First-principles data

GFN1-xTB (tight binding) run on Si3C2 (R3m) finished: electronic density of states near the Fermi level (within about 0.2 eV) = 0.204 states/eV per atom
rev-vdW-DF2 run on hafnium diselenide (P63/mmc) (remark: doubtful) finished: electronic density of states near the Fermi level (within about 0.2 eV) = 0.120 states/eV per atom
PW91 run on L10 NiFe (P4/mmm) finished: electronic density of states near the Fermi level (within about 0.2 eV) = 0.640 states/eV per atom, mean carrier speed at the Fermi energy = 4.646 10⁵ m/s, spin polarization near the Fermi level = -41.39 %, highest spin moment of any atom = 2.612 μB [lab value: Fe0.5Ni0.5 (alloy, Fm-3m): ordered moment 2.6 μB (for Fe, neutron diffraction and magnetometry)]
r2SCAN meta-GGA run on fcc gold finished: electronic density of states near the Fermi level (within about 0.2 eV) = 0.271 states/eV per atom, mean carrier speed at the Fermi energy = 14.22 10⁵ m/s, polycrystalline shear modulus in the Voigt-Reuss-Hill approximation = 18.79 GPa, Young's modulus E in the Hill approximation = 54.18 GPa, elastic modulus C11 = 170.0 GPa, elastic modulus C12 = 147.7 GPa [lab value: shear modulus 27.9 GPa (polycrystal, cast block, average over directions, torsion), Young's modulus 80 GPa (fcc, 293 K), C11 186 GPa (fcc, single crystal, 298 K), C12 157 GPa (fcc, single crystal, 298 K)]
TPSS run on PbFe2SrO6 (P4/mmm) finished: electronic density of states near the Fermi level (within about 0.2 eV) = 0.242 states/eV per atom, spin polarization near the Fermi level = -22.70 %, highest spin moment of any atom = 2.774 μB
LAK run on InTlZn4Sr2 (R-3m), at the lattice parameters of Sr2Hg4TlIn finished: electronic density of states near the Fermi level (within about 0.2 eV) = 0.413 states/eV per atom
r2SCAN meta-GGA run on CoNiCuAl (I-4m2) finished: electronic density of states near the Fermi level (within about 0.2 eV) = 0.792 states/eV per atom, mean carrier speed at the Fermi energy = 3.781 10⁵ m/s, spin polarization near the Fermi level = -56.94 %, highest spin moment of any atom = 1.548 μB
AM05 run on barium iron niobate (P4/mmm) (remark: not the ground state) finished: electronic density of states near the Fermi level (within about 0.2 eV) = 0.253 states/eV per atom, spin polarization near the Fermi level = -42.37 %, highest spin moment of any atom = 3.331 μB
DFT-LDA run on TaVO4 (Cmmm), biaxially strained by -1% in the (100) plane finished: electronic density of states near the Fermi level (within about 0.2 eV) = 0.572 states/eV per atom, spin polarization near the Fermi level = 88.01 %, highest spin moment of any atom = 1.661 μB
DFT (PBEsol) run on Fe2MnSi (Fm-3m), uniaxial strain ∥ [111]: +2%, transverse dimensions constant finished: electronic density of states near the Fermi level (within about 0.2 eV) = 1.003 states/eV per atom, mean carrier speed at the Fermi energy = 1.323 10⁵ m/s, spin polarization near the Fermi level = 97.83 %, highest spin moment of any atom = 2.440 μB, strain energy = 6.305 meV per atom, longitudinal stress in uniaxial tension (+) or compression (−) = 9.302 GPa
DFT (PBEsol) run on cubic lanthanum manganite finished: electronic density of states near the Fermi level (within about 0.2 eV) = 0.227 states/eV per atom, spin polarization near the Fermi level = -21.36 %, highest spin moment of any atom = 3.223 μB [lab value: LaMnO3 (perovskite, Pnma): ordered moment 3.9 μB (for Mn)]
r²SCAN+rVV10 run on Ru2AlKO6 (Imm2), biaxially strained by -1% in the (001) plane (remark: doubtful: the average over energy may be far from the value at the Fermi level itself, and can even change the other way) finished: electronic density of states near the Fermi level (within about 0.2 eV) = 0.580 states/eV per atom
DFT (PBEsol) run on CuAl2-type RhZr2, biaxially strained by -0.75% in the (001) plane finished: electronic density of states near the Fermi level (within about 0.2 eV) = 1.329 states/eV per atom, strain energy = 1.439 meV per atom, average in-plane stress (tensile positive) = -1.802 GPa
RPBE run on WMo3Ir2Pt2 (Pmm2), +3.6% uniaxial strain along [010] finished: electronic density of states near the Fermi level (within about 0.2 eV) = 0.584 states/eV per atom
DFT-LDA run on WHfO4 (P4/mmm), biaxially strained by +3% in the (110) plane finished: electronic density of states near the Fermi level (within about 0.2 eV) = 0.814 states/eV per atom
revPBE run on Sn2Au3Ag3 (Pm) finished: electronic density of states near the Fermi level (within about 0.2 eV) = 0.265 states/eV per atom
DFT (PBE) run on CdLaLiP2 (Pmmm), P = 5 GPa (remark: doubtful) finished: electronic density of states near the Fermi level (within about 0.2 eV) = 0.212 states/eV per atom
DFT (PBE) run on ZrHf2Se6 (Immm) finished: electronic density of states near the Fermi level (within about 0.2 eV) = 0.320 states/eV per atom
r2SCAN meta-GGA run on ordered W0.5Mo0.5Ge0.5Si1.5 (Amm2), -2.25% strain applied along the [001] axis (remark: doubtful) finished: electronic density of states near the Fermi level (within about 0.2 eV) = 0.073 states/eV per atom
DFT (PBEsol) run on CrYAsS (P4/nmm), at the lattice parameters of LaCrAsS finished: electronic density of states near the Fermi level (within about 0.2 eV) = 0.259 states/eV per atom, highest spin moment of any atom = 2.808 μB
DFT (PBE) run on Fe3NiB2 (Fmm2) finished: electronic density of states near the Fermi level (within about 0.2 eV) = 0.701 states/eV per atom, spin polarization near the Fermi level = -15.17 %, highest spin moment of any atom = 2.018 μB
DFT (PBEsol) run on tetratantalum hafnium pentacarbide (C2/m), -1.6% strain applied along the [010] axis finished: electronic density of states near the Fermi level (within about 0.2 eV) = 0.269 states/eV per atom, strain energy = 4.802 meV per atom, longitudinal stress in uniaxial tension (+) or compression (−) = -8.582 GPa
DFT (PBEsol) run on beryllium (P63/mmc), P = 8 GPa finished: electronic density of states near the Fermi level (within about 0.2 eV) = 0.056 states/eV per atom, intraband plasma frequency ω_p (isotropic average) = 5.827 eV, Drude plasma frequency for light polarized in the basal plane = 6.244 eV, bare c-axis plasma frequency ω_p,c = 4.886 eV, direction-averaged ρλ = 18.54 10⁻¹⁶ Ω m², in-plane ρλ product = 16.48 10⁻¹⁶ Ω m²
optB88-vdW run on CrSeTe (P3m1), +0.75% shear, axes [0001] and [11-20] finished: electronic density of states near the Fermi level (within about 0.2 eV) = 0.531 states/eV per atom, mean carrier speed at the Fermi energy = 4.354 10⁵ m/s, spin polarization near the Fermi level = 48.63 %, highest spin moment of any atom = 2.895 μB, strain energy = 0.045 meV per atom, shear stress σ_s = 0.086 GPa
r2SCAN meta-GGA run on MnSn (P4/mmm) finished: electronic density of states near the Fermi level (within about 0.2 eV) = 0.762 states/eV per atom, mean carrier speed at the Fermi energy = 5.530 10⁵ m/s, spin polarization near the Fermi level = -49.75 %, highest spin moment of any atom = 3.790 μB
DFT-LDA run on ZrNbC2 (R-3m) finished: electronic density of states near the Fermi level (within about 0.2 eV) = 0.322 states/eV per atom, mean carrier speed at the Fermi energy = 6.221 10⁵ m/s
r2SCAN meta-GGA run on Re3B (Cmcm) finished: electronic density of states near the Fermi level (within about 0.2 eV) = 0.524 states/eV per atom
vdW-DF-cx run on NiCo2Ru3 (P-3m1), at the lattice parameters of Fe3Co2Ni finished: electronic density of states near the Fermi level (within about 0.2 eV) = 1.310 states/eV per atom, spin polarization near the Fermi level = -1.14 %, highest spin moment of any atom = 0.836 μB
rSCAN run on Heusler SnMnNi2 finished: electronic density of states near the Fermi level (within about 0.2 eV) = 0.503 states/eV per atom, mean carrier speed at the Fermi energy = 5.692 10⁵ m/s, spin polarization near the Fermi level = -22.99 %, highest spin moment of any atom = 3.831 μB
WC run on PbZnCu2S4 (I-42m) finished: electronic density of states near the Fermi level (within about 0.2 eV) = 0.282 states/eV per atom
DFT-LDA run on CsCl-type cobalt aluminide finished: electronic density of states near the Fermi level (within about 0.2 eV) = 0.401 states/eV per atom, mean carrier speed at the Fermi energy = 3.387 10⁵ m/s, polycrystalline shear modulus in the Voigt-Reuss-Hill approximation = 123.3 GPa, Young's modulus E in the Hill approximation = 309.2 GPa, elastic modulus C11 = 322.5 GPa, elastic modulus C12 = 153.2 GPa [lab value: Young's modulus 294 GPa (B2)]
rVV10 run on Ca2OsAgO6 (Fm-3m) finished: electronic density of states near the Fermi level (within about 0.2 eV) = 0.762 states/eV per atom, spin polarization near the Fermi level = 65.49 %, highest spin moment of any atom = 0.580 μB